First-principles data

A (001)-oriented surface of MnSnF4 (P-1) was studied in r2SCAN+U, where its ionization energy equals 5.8 eV.

Within r²SCAN, a (001)-oriented surface of Ba5(BO3)3Cl (C222_1) is found to have an ionization energy of 3.7 eV.